| Formula | Space group | System | Method | Remark | Result |
|---|---|---|---|---|---|
| WIr | - | (110) film, about 8 Å thick, with Al for the outermost Ir | HSE06 | - | calculated band gap Eg 0.0 eV |
| Al3 Co1 Ta2 | R-3m | neutral Ta monovacancy, 24 atoms/cell | HSE06 | - | electronic density of states near the Fermi level (within about 0.4 eV) 0.476 states/eV per atom |
| Mo1 Nb1 Se2 Te2 | P-6m2 | Ta-on-Nb substitution, sublattice concentration 1/4 | MACE-MPA-0 (machine-learned potential) | doubtful: it includes the strain energy of another functional's geometry | substitution energy 0.2 eV |
| CrMnFeGa | F-43m | neutral Cr vacancy, 32-atom cell | PBEsol | doubtful | mean radial displacement of the defect's first coordination shell (positive outward) -0.009 angstrom; maximum displacement of a host atom from its unrelaxed position 0.046 angstrom |